Computed values

- InGa2Sb3 (space group Cc): HSE06+D3 calculated least direct gap 0.89 eV, calculated band gap with spin-orbit coupling 0.65 eV, density 5.83 g/cm³, energy above competing phases 8 meV/atom
- CaLa2TiO6 (space group P21/c): hybrid DFT (HSE06) calculated least direct gap 5.10 eV, density 5.67 g/cm³, energy above competing phases 23 meV/atom
- La6CoHg2 (space group Amm2): DFT (r2SCAN) width of the hyperbolic range of photon energy 0.00 eV, chroma C* 2, lightness L* 84.6, redness a* -1, yellowness b* 2, least plasma energy over polarisations 1.66 eV
- C1b MnPtSb: DFT (r2SCAN) contrast of the reflectance between polarisations at 633 nm 0 points, mean ε2 of the transitions between bands from 800 to 2500 nm 12.3, mean absorption of a small sphere in water from 700 to 1350 nm 15.8 μm² per μm³, mean absorption of a small sphere in water from 400 to 700 nm 11.2 μm² per μm³
- NaZn4Sb3 (11-22) (space group P63/mmc): r2SCAN+rVV10 surface energy 0.5 J/m2
- antiperovskite Er3TlC: DFT (PBEsol) density 10.82 g/cm³, energy above competing phases -156 meV/atom, states at Fermi level 0.09 per eV per atom
- ZnIn2GeN4 (space group I-42m): AMSET without the carriers' screening of phonons (r2SCAN's bands fitted to HSE06's, with spin-orbit coupling) mobility of electrons at 600 K by AMSET 266 cm²/(V s), peak power factor with electrons at 600 K by AMSET 4.7 μW/(cm K²), Seebeck coefficient with 10¹⁹ electrons per cm³ at 600 K by AMSET -140 μV/K, peak figure of merit with electrons at 600 K for an assumed lattice 0.23, mobility of electrons at 600 K by AMSET along the second-best axis 264 cm²/(V s), rate at which polar phonons scatter electrons in the pure crystal at 600 K 40.7 per ps
- Hf5NbC6 (space group C2/m): DFT (r2SCAN) bulk modulus 258 GPa
- FeCo2B (space group Pnma): G0W0@PBEsol lifetime of electrons at 2 eV by G0W0 from PBEsol 2.6 fs, inelastic mean free path of electrons at 2 eV by G0W0 from PBEsol 0.9 nm, inelastic mean free path of electrons at 5 eV by G0W0 from PBEsol 0.5 nm, lifetime of holes at 2 eV by G0W0 from PBEsol 2.8 fs, inelastic mean free path of holes at 2 eV by G0W0 from PBEsol 0.3 nm, ratio of majority to minority electrons' paths at 2 eV by G0W0 from PBEsol 6.31
- La5Se7 (space group C2/m): DFT (r2SCAN) density 5.68 g/cm³, energy above competing phases 21 meV/atom, cohesive energy 5.43 eV/atom, states at Fermi level 0.16 per eV per atom
- Sn2Sb2Te5 (space group P-3m1): G0W0@r2SCAN complexity factor of the holes by G0W0 7.3, hole mass by G0W0, in the lightest direction 0.23 mₑ, hole mass by G0W0, in the heaviest direction 2.69 mₑ, assured complexity factor of the holes by G0W0 7.3, assured density-of-states mass of the holes by G0W0 1.22 mₑ
- Ag2InGaTe4 (102) (space group I-4): r2SCAN+rVV10 surface energy 0.4 J/m2
- AuCu3-type YSn3 (211) (space group Pm-3m): DFT (r2SCAN) work function 3.9 eV
- NdCd12 (space group I4/mmm): DFT (r2SCAN) (remark: 4f levels left out) calculated band gap 0.0 eV
- Mg2CdSe3 (space group Cc): HSEsol static permittivity 7
- MnGa2Se4 (space group I-42m): hybrid DFT (HSE06) free path beyond which half of the heat is carried at 300 K by the Boltzmann equation in HSE06 89.7 nm, share of the heat-carrying phonons' scattering that is by four-phonon collisions at 300 K by the Boltzmann equation in HSE06 9.2 %
- RbZnPO4 (space group P21): Boltzmann equation in the hybrid HSE06 mean width of the phonons, as a share of their frequency, at 300 K by the Boltzmann equation in HSE06 9.39 %
- Cd2BeTe3 (space group Cc): r2SCAN+rVV10 net moment 0.0 μB/atom
- Mn6Fe2Co (space group Amm2): DFT (r2SCAN) bulk modulus 95 GPa
- Hf3TiC4 (space group R-3m): DFT (r2SCAN) bulk modulus 246 GPa
- Ba4HfO6 (space group R-3c): DFT (r2SCAN) density 6.80 g/cm³, energy above competing phases 58 meV/atom, cohesive energy 5.99 eV/atom
- NdPt3B (space group P4mm): phonons alone in PBEsol, at 300 K mean free path of electrons at 300 K 34.3 nm
- Li2PbMgO4 (space group Pmn21): DFT (r2SCAN) energy of formation -1.9 eV/atom
- Tm2Hg (space group Pnma), (001) surface: r2SCAN+rVV10 work function 3.5 eV